{"formula": "isolated slab with 6 metal-atom layers built from bulk ferroelectric Pca21 HfO2 in the (100) orientation", "case": "polar axis [001], bare (1×2) slab, 2 Lu on Hf sites and 1 oxygen vacancy per 51 Å², dopants in the 2nd cation layer", "xc": "LDA on r²SCAN+rVV10 geometries", "remark": "the same calculation in r2SCAN+rVV10 missed its lab check; the doped film is only metastable with the dopants in the middle; includes a rearrangement of a face with the dopants in the middle", "segregation energy of Lu from the film's middle, negative if favorable [eV per Lu]": -0.190}
{"formula": "reaction AlH2(hfac)* → AlH(hfac)* + H* on Cu(111)", "case": "hfac: hexafluoroacetylacetonate", "xc": "rev-vdW-DF2", "remark": "this method missed its lab check; a bond is so stretched that an adsorbate may be little more than its pieces; the saddle is mainly another motion than the bond's breaking", "forward activation barrier from the adsorbed reactant [eV]": 0.02}
{"formula": "bare (0001)-oriented β-Si3N4 surface", "case": "F atom (in F3W; bonded to W, and to Si of the surface) of the adsorbed product of the step WF5* → WF4* + F* (earlier: WF6 dissociates at its bond to F), coverage = 0.67/nm2", "xc": "r²SCAN ΔSCF on r²SCAN+rVV10 geometries", "remark": "not checked against measurements; the surface is metastable, as it has a lower form; the product may have lower forms", "F 1s binding energy shift relative to F bonded to W in gas-phase WF6 [eV]": -1.19, "initial-state term of ΔE_B(F 1s) relative to F attached to W in WF6 gas [eV]": -0.32, "core-hole screening part of the F 1s CLS relative to F bonded to W in an isolated WF6 molecule [eV]": -0.87}
{"formula": "α-cristobalite SiO2(101) with 4.9 single silanols per nm²", "case": "reaction Y-O-H* + SiCl4 → Y-O-SiCl3* + HCl (next cycle's ligand exchange; following O-H* + YCp3 → O-Y(C5H5)2* + CpH and then O-Y(C5H5)2* + H2O → O-Y(C5H5)(OH)* + CpH and then O-Y(C5H5)(OH)* + H2O → O-Y(OH)2* + CpH; the grafted Y is bonded to three O and one OH of the surface), 1.63 nm² cell", "xc": "transition-state theory on rev-vdW-DF2//r²SCAN+rVV10", "remark": "r2SCAN+rVV10 missed its lab check on barriers; a barrierless path may exist; a higher saddle may lie on the way; a surface group had already gained or lost an atom, unlike in the equation; the starting fragment isn't quite the equation's", "log10(k_f/s⁻¹) at 400 °C starting from the adsorbed pre-reaction complex": 8.9}